crystal  symmetry  system  functional  remark  result
isolated slab with 4 metal-atom layers built from bulk P42/nmc HfO₂ in the (100) orientation  -  pristine surface, indexed using lattice parameters 3.6, 3.6 and 5.2 Å  LDA on r2SCAN+rVV10 geometries  not checked against measurements; the film left that phase as it relaxed, and what it became depends on the search  surface excess energy per unit area relative to the parent crystal, averaged over both sides 1.383 J/m²; ΔE vs. bulk monoclinic (P21/c) 908.1 meV per cation; abs. face-to-face vacuum-level offset 0.00 eV
anatase TiO2 with 1 Zr for Ti in 8 formula units  -  (101) film at 0% biaxial strain, space group P-42m  LDA  not checked against measurements  ΔE_strain relative to the unstrained structure 0.0 meV per formula unit; average in-plane stress (tensile positive) 0.0 GPa
Rh  Fm-3m, cubic  Al_Rh-O_i pair, supercell of 108 sites, pair distance 4.18 Å, 1 shared host neighbour, O with 4 neighbouring Rh  RPBE on rescaled r2SCAN geometries  not checked against measurements; the interaction reaches far, so further shells and periodic images may matter  binding energy (positive for attraction) 0.093 eV
Mo(PF3)6 adsorbed on Mo(110) precovered with 6.8 O per nm²  -  1.75 nm² cell  r2SCAN+rVV10//rev-vdW-DF2  the same calculation in rev-vdW-DF2 missed its lab check on clean surfaces  binding energy to the surface (negative if bound) -0.87 eV; shift in adsorption energy vs. the clean surface (positive if weaker) -0.21 eV
α-cristobalite SiO₂(101) (Si-H coverage 4.9 nm⁻²)  -  reaction MoOCl4 → MoOCl4* (with its Mo=O added across a bond of the surface's Si, which opens), lateral cell area 1.63 nm², under 10 Pa of gas  transition-state theory on ωB97M-V//r2SCAN+rVV10  r2SCAN+rVV10 missed its lab check on sticking probabilities; the product can fall back, so it assumes a further step that takes 1 s; with estimated vibrations  log10 of the net turnover frequency in s⁻¹ at 150 °C, neglecting competing reactions -24.2; log10 of the net turnover frequency in s⁻¹ at 250 °C, neglecting competing reactions -22.2; log10 of the net turnover frequency in s⁻¹ at 350 °C, neglecting competing reactions -20.9; log10 of the net turnover frequency in s⁻¹ at 450 °C, neglecting competing reactions -19.9
vanadium on Mo's site beside O on S's site in free-standing monolayer 2H-MoS2  -  -  rev-vdW-DF2  -  ground-state charge for electron chemical potential at midgap -1 e
molybdenum phosphide MoP  P-6m2, hexagonal  WC-type crystal, [10-10] tensile test, cell otherwise free to relax  r²SCAN  -  transverse strain along [-12-10] at 15% tensile strain -2.6 %; transverse strain along [-12-10] at 17.5% tensile strain -2.8 %; transverse strain along [-12-10] at 18.4% tensile strain -2.8 %; transverse strain along [-12-10] at 20% tensile strain -2.8 %; transverse strain along [-12-10] at 22.5% tensile strain -2.4 %
sinoite (Si₂N₂O)  -  titanium-on-silicon substitution, lowest-energy configuration for each charge state  HSE06  the supercell may bias an open shell's anisotropy; not checked against measurements  sensitivity of the defect formation energy to biaxial tensile strain in the (001) plane, charge state -1, electron chemical potential at the VBM -224 meV/%; strain derivative of the defect formation energy under uniaxial tension along [100], charge state -1, Fermi level at the VBM -128 meV/%
gas-phase negative ion formation via e⁻ + H₂CS → HCS⁻ + H  -  -  ωB97M-V//ωB97X-D3(BJ)  not checked against measurements  reaction threshold energy from thermochemistry at 0 K 3.01 eV
amorphous In-Ga-Zn-O (In:Ga:Zn = 2:2:1)  -  Ga atom (neighbours O at 1.88, 1.89, 1.95, 2.01 and 2.08 Å; nearest metal Zn at 2.80 Å), melt-quench model no. 6, without defects  HSE06 ΔSCF on r2SCAN geometries  not checked against measurements; a learned potential made the glass  ΔE_B(Ga 2p) with respect to the pristine-film Ga average -0.11 eV
ScF3(100) at its sixfold site  -  reaction Sc* + 3 F* + HCl(g) → Sc vacancy + ScF2Cl(g) + HF(g) at a top Sc atom (originally bonded to 6 F), 1.62 nm² cell  ωB97M-V//r2SCAN+rVV10  r2SCAN+rVV10 missed its lab check on which materials etch; includes a rearrangement of the surface; the vacancy's form may be peculiar to r2SCAN+rVV10  overall reaction energy per atom removed 4.69 eV
N/RuSi(110) with mixed Ru/Si termination (CsCl-type)  -  surface cell area 0.97 nm²  rev-vdW-DF2  not checked against measurements  average formation energy per adsorbate at a coverage of 1.0 nm⁻², relative to gas-phase N₂ -0.11 eV
HfF₄(100) with an extra HfF₄ formula unit  -  reaction Hf* + 4 F* + HI(g) → HfF3I(g) + HF(g) at the added Hf atom (originally bonded to 6 F), 1.52 nm² surface cell  RPBE//r2SCAN+rVV10  r2SCAN+rVV10 missed its lab check on which materials etch  overall reaction energy per atom removed 0.22 eV
surface-bound Al(N(CH₃)₂)Cl on the aluminum/iridium-terminated (110) facet of IrAl  -  -  RPBE//rev-vdW-DF2  the same calculation in rev-vdW-DF2 missed its lab check  formation energy w.r.t. Al(s) + CH₄(g) + NH₃(g) + HCl(g) + H₂(g) -0.64 eV
polar orthorhombic (Pca21) Hf0.5Zr0.5O2 with La on 12.5% of the cation sites and compensating vacancies on 3.12% of the O sites  -  (111) film at +2% biaxial strain, one quasi-random Hf14Zr14La4O62 cell  LDA  not checked against measurements; the polar phase is strongly distorted  average high-frequency dielectric constant ε_∞ 5.22
reaction ZrOI(g) + e⁻ → ZrO⁺(g) + I(g) + 2e⁻  -  -  B2GP-PLYP-D3(BJ)//ωB97X-D3(BJ)  not checked against measurements  reaction threshold energy from thermochemistry at 0 K 10.27 eV
β-phase ZrF₄(100)  -  reaction Zr* + 4 F* + 2 CO(g) → Zr vacancy + ZrF4(CO)2(g) at a top Zr atom (originally bonded to 6 F), 1.54 nm² surface cell  r2SCAN+rVV10  not checked against measurements  overall reaction energy per atom removed 2.83 eV
c-BN  -  ruthenium interstitial, in the energetically most favorable arrangement on its migration route  HSE06  a rival form or path lies close; not checked against measurements  defect relaxation volume in charge state +1 at E_F = E_VBM 23.1 Å3; trace of the relaxation volume tensor for q = +1, E_F at the CBM 23.6 Å3
isolated Al⁰–Hg⁰ atom pair  -  most stable electronic state found  scalar-relativistic r2SCAN  -  excitation energy from the lowest to the next electron configuration found at 1.2 Å 0.25 eV; excitation energy from the lowest to the next electron configuration found at 1.3 Å 0.06 eV; excitation energy from the lowest to the next electron configuration found at 1.4 Å 0.30 eV; excitation energy from the lowest to the next electron configuration found at 1.5 Å 0.50 eV; excitation energy from the lowest to the next electron configuration found at 1.6 Å 0.67 eV; excitation energy from the lowest to the next electron configuration found at 1.8 Å 0.99 eV
gas-phase reaction CoCp2 + Si(OH)4 → Co(OSi(OH)3)Cp + CpH  -  second reactant: a molecular model of a silanol, in a model with no Si-H; surface modeled: silica  transition-state theory with Eckart tunneling on r2SCAN-D4//ωB97X-D3(BJ)  not checked against measurements; needs a change of spin, so may be far slower  log10 k at 100 °C (quartet path, high-pressure limit, k in cm³ molecule⁻¹ s⁻¹) -24.9; log10 k at 200 °C (quartet path, high-pressure limit, k in cm³ molecule⁻¹ s⁻¹) -22.6; log10 k at 300 °C (quartet path, high-pressure limit, k in cm³ molecule⁻¹ s⁻¹) -21.1; log10 k at 400 °C (quartet path, high-pressure limit, k in cm³ molecule⁻¹ s⁻¹) -20.0
the gas-phase dissociation Zn(OH)(dmap)⁻ → Zn(OH) + dmap⁻  -  dmap: 1-dimethylamino-2-propoxo  ωB97M-V//ωB97X-D3(BJ)  not checked against measurements; the ion is at best metastable; a dipole-bound anion wouldn't show in this basis  fragmentation energy at 0 K 2.26 eV
isolated Kr⁰–Cs⁰ atom pair  -  most stable electronic state found, E = 0 for the dissociated atoms  scalar-relativistic CCSD(T)  not checked against measurements  energy relative to the separated atoms at R = 0.4 Å 5376.5 eV; energy relative to the separated atoms at R = 0.45 Å 3824.5 eV; energy relative to the separated atoms at R = 0.5 Å 2823.9 eV; energy relative to the separated atoms at R = 0.6 Å 1652.2 eV; energy relative to the separated atoms at R = 0.7 Å 996.8 eV; energy relative to the separated atoms at R = 0.8 Å 611.0 eV
the gas-phase dissociative electron attachment e⁻ + B(CF3)Cl2 → BCl2 + CF3⁻  -  -  CCSD(T)//ωB97X-D3(BJ)  not checked against measurements  reaction threshold energy from thermochemistry at 0 K 2.54 eV
O vacancy in amorphous In–Ga–Zn–O with a cation ratio In:Ga:Zn of 1:3:2  -  model 8 (168 atoms/cell)  HSE06 + transition-state theory with r2SCAN prefactors  a learned potential made the glass; not checked against measurements  log10 of the defect diffusion coefficient in cm²/s at 100 °C, with the Fermi level at the CBM and trapping at charge 0 -22.3; log10 of the defect diffusion coefficient in cm²/s at 200 °C, with the Fermi level at the CBM and trapping at charge 0 -17.8; log10 of the defect diffusion coefficient in cm²/s at 300 °C, with the Fermi level at the CBM and trapping at charge 0 -14.9; log10 of the defect diffusion coefficient in cm²/s at 400 °C, with the Fermi level at the CBM and trapping at charge 0 -12.9
hcp Co  P6₃/mmc, hexagonal  beryllium at a substitutional site  RPBE  this method missed its lab check  lowest principal elastic dipole moment (positive sign: defect expands the lattice) -3.9 eV; P_2, elastic dipole tensor eigenvalue with P_1 ≤ P_2 ≤ P_3 (positive for expansion) -3.9 eV; highest principal component of the elastic dipole tensor, P_max (positive for expansion of the host) -3.3 eV
InGaZnO4  P2/m  N on O's site, with its cations ordered, in its lowest form at each charge  HSE06  not checked against measurements  defect relaxation volume in charge state -1 at E_F = E_VBM 1.3 Å3; trace of the relaxation volume tensor for q = -1, E_F at the CBM -2.4 Å3; sensitivity of the defect formation energy to biaxial tensile strain in the (001) plane, charge state -1, electron chemical potential at the VBM -66 meV/%; strain derivative of the defect formation energy under uniaxial tension along [100], charge state -1, Fermi level at the VBM -18 meV/%
diamond (C)  -  cobalt at a substitutional site  HSE06  this method missed its lab check  highest stable defect charge state 1 e; q_min (lowest stable charge state) -2 e
O atom loss from gaseous AsOI₂ to form AsI₂  -  -  CCSD(T)//ωB97X-D3(BJ)  not checked against measurements  0 K bond dissociation energy 3.47 eV
polar orthorhombic (Pca21) Hf0.5Zr0.5O2 with Ti on 12.5% of the cation sites  -  stress-free, one quasi-random Hf14Zr14Ti4O64 cell, uniform polarization reversal with the polar and spacer layers swapping roles  r2SCAN+rVV10  not checked against measurements  end-point energy difference of the switching path (final minus initial) at fixed dopant arrangement 0.1 meV per formula unit; c-axis spontaneous polarization, half the polarization change on switching 52.4 μC/cm2
B⁻ production from gas-phase BBr by electron attachment with Br atom loss  -  -  CCSD(T)//ωB97X-D3(BJ)  not checked against measurements  reaction threshold energy from thermochemistry at 0 K 4.07 eV
pristine W(110)  -  reaction [C2H5O]* + Ru(tmm)(CO)3 → [C2H5O]Ru(tmm)(CO)2* + CO (Ru(tmm)(CO)3 = tricarbonyl(trimethylenemethane)ruthenium) at a full inhibitor layer of ethanol (bound by EtOH → C2H5O* + ½ H2; 6.7 per nm²), 1.48 nm² supercell  rev-vdW-DF2//r2SCAN+rVV10  not checked against measurements; from a constrained structure, not a true saddle  saddle-point energy relative to the isolated reactants 5.23 eV; activation barrier from the adsorbed state 5.57 eV
NaCl-type MgO with 1 Be substituted for Mg per 16 formula units  -  (111) film clamped to the lattice of NbN, space group Cm, pseudocubic axes a ≤ b ≤ c  PBEsol  the same calculation in PBEsol on the r2SCAN+rVV10 structure missed its lab check  optical dielectric constant along the a axis 3.28; ε_∞ (E ∥ b) 3.29; high-frequency dielectric constant along c 3.29